At the HSE level, a (11-20)-oriented hexagonal BaZnGa surface (P63/mmc) (slab thickness = 6.5 Å) (remark: doubtful: it includes the strain energy of another functional's geometry) shows a surface energy of 0.6 J/m2.
According to rVV10, Sb_Te in trigonal Bi2STeCl2 (P3m1) (Sb doping level: 25%) (remark: doubtful: the moment doesn't fit the electron count, so bands are partly filled on this k-mesh) has a calculated widest gap near the Fermi level of 0.427 eV and a calculated gap between filled and empty levels of 0.000 eV.
According to r²SCAN+rVV10, monoclinic Y2IrNi (P21/m) has a calculated band gap of 0.0 eV.
According to r²SCAN+SOC, a (110)-oriented tetragonal La2ScZn surface (P4mm) (slab thickness = 7.5 Å) (remark: doubtful: it includes the strain energy of another functional's geometry) has a surface energy of 0.8 J/m2.
According to HSE, Bi_Rh in L12 VRh3 (1 of 24 replaced) (remark: doubtful: the average over energy may be far from the value at the Fermi level itself, and can even change the other way) has a density of states within about 0.4 eV of the Fermi level of 0.453 states/eV per atom.
According to r²SCAN, B_Si in wurtzite-stannite Cu2CdSiSe4 (1 of 4 replaced) has a substitution energy of 1.2 eV.
According to r²SCAN, a (110)-oriented cubic RuPdZnGa surface (F-43m) (slab thickness = 4.2 Å) has a surface energy of 1.7 J/m2.
At the mBEEF level, a (110)-oriented tetragonal Co3Ni2Si5 surface (P4/mmm) (slab thickness = 7.9 Å) (remark: doubtful: it includes the strain energy of another functional's geometry) shows a surface energy of 0.9 J/m2.